intermetallic Sr2PtAu (Amm2); r2SCAN; shortest Pt–Au bond length 2.86 angstrom; shortest Sr–Pt bond length 3.21 angstrom; shortest Sr–Au bond length 3.22 angstrom
FeAmO3 (Pnma); r2SCAN+U; depth of the other spin channel's band edge below the valence band maximum 1.51 eV; energy separation between the spin-up and spin-down conduction band minima 0.92 eV